- α-cristobalite GeO2 (P41212), (100) surface, 9.9 Å film: DFT (r2SCAN) ionisation energy 8.71 eV
- wurtzite InAs, (10-10)-oriented surface, film 11.2 angstroms in thickness: DFT (PBEsol) ionisation energy 4.89 eV [lab value: InAs (F-43m): ionisation energy 5.3 eV (photoemission threshold)]
- ordered In0.5Ga0.5Se (R3m), 2D form, 1 ML: DFT (LDA) (remark: doubtful) ionisation energy 6.07 eV
- CsRbSiBrI5 (Imm2), (010)-oriented surface, film 15.9 angstroms in thickness: DFT (LDA) ionisation energy 5.76 eV
- zinc-blende HgTe, (110)-oriented surface, film 14.0 angstroms in thickness: HSEsol ionisation energy 5.30 eV [lab value: HgTe (F-43m): ionisation energy 5.5 eV (photoelectric threshold)]
- In2AlPSb2 (Imm2), (010) surface, 11.0 Å film: hybrid DFT (HSE06) (remark: doubtful: the step to a band edge, which was taken from another method's bands, may not hold here) ionisation energy 4.89 eV
- NaCl-type AgCl, (110)-oriented surface, film 15.4 angstroms in thickness: r2SCAN+rVV10 ionisation energy 5.70 eV [lab value: AgCl (Fm-3m): ionisation energy 7.55 eV (UPS)]
- HfSiO4 (P63mc), (10-10)-oriented surface, film 5.1 angstroms in thickness: revTPSS ionisation energy 7.65 eV
- InAlCTe (R3m), (11-20) surface, 7.7 Å film: DFT (LDA) ionisation energy 4.93 eV
- CdI2-type HfS2, 2D form, number of layers: 4: vdW-DF-cx ionisation energy 6.35 eV
- InI (Cmcm), (001) surface, 14.1 Å film: BLYP ionisation energy 4.92 eV
- ordered Cd0.5Zn0.5S0.75Te0.25 (P3m1), (11-20)-oriented surface, film 8.1 angstroms in thickness: DFT (r2SCAN) ionisation energy 5.64 eV
- alpha-MgH2, (001)-oriented surface, film 18.0 angstroms in thickness: PBEsol+D3(BJ) ionisation energy 5.34 eV
- Sc2BiO4Br (P4/mmm), (101)-oriented surface, film 3.6 angstroms in thickness: HSEsol ionisation energy 6.49 eV
- Te-I, (0001)-oriented surface, film 5.9 angstroms in thickness: DFT (PBE) ionisation energy 5.33 eV [lab value: Te (P3121): ionisation energy 4.9 eV (photoemission threshold)]
- Cu2ZnPbS4 (I-4), (100)-oriented surface, film 5.5 angstroms in thickness: DFT (PBE) ionisation energy 4.97 eV
- GeSi2N4 (P21/m), (010)-oriented surface, film 4.4 angstroms in thickness: DFT (PBE) ionisation energy 5.79 eV
- Si2GeSn (P3m1), (11-20) surface, 4.1 Å film, hydrogen-capped: DFT (r2SCAN) ionisation energy 5.61 eV
- TiO2, (001)-oriented film, thickness ≈ 9 Å, S substituted for the outermost O: DFT (LDA) ionisation energy 7.18 eV
- ordered W0.5Mo0.5O2, Cr_{Mo} center in a sheet, substituted fraction x = 1/6: DFT (r2SCAN) (remark: doubtful) ionisation energy 6.81 eV
- cubic Mg2Ge, (111)-oriented surface, film 14.8 angstroms in thickness: HSE06@PBE ionisation energy 3.49 eV
- ZrO2 (P42/nmc), (100) surface, 3.6 Å film: DFT (PBEsol) ionisation energy 6.16 eV
- ScY2AlO6 (P-6m2), (11-20)-oriented surface, film 7.1 angstroms in thickness: DFT (PBEsol) ionisation energy 5.12 eV
- Ge2Sb2Te5 (Cm), (010)-oriented surface, film 6.0 angstroms in thickness: optB88-vdW ionisation energy 4.42 eV
- ordered Cd0.6Hg0.4S0.6Se0.4 (R3m), (11-20)-oriented surface, film 8.6 angstroms in thickness: DFT (PBE) ionisation energy 5.70 eV
- Ag2Se (P212121), (100)-oriented surface, film 4.5 angstroms in thickness: DFT (PBEsol) ionisation energy 5.48 eV
- ordered Ga0.5In0.5As0.5Sb0.5 (R3m), (11-20)-oriented surface, film 8.6 angstroms in thickness: DFT (PBE) ionisation energy 4.73 eV
- Pt3TeS2Se3, sheet: DFT (PBEsol) ionisation energy 5.70 eV
- AgAlTe2 (R-3m), (11-20)-oriented surface, film 4.1 angstroms in thickness: DFT (r2SCAN) ionisation energy 5.83 eV
- SnO2 (P3221), (0001) surface, 6.4 Å film: SCAN ionisation energy 8.40 eV [lab value: SnO2 (P42/mnm): ionisation energy 8.6 eV]
- MnBi2S4 (R-3m), 2D form, 1 ML: rev-vdW-DF2 ionisation energy 5.75 eV
- SnSi5 (Imm2), (010)-oriented surface, H-capped slab of thickness 5.9 Å: DFT (PBE) ionisation energy 4.36 eV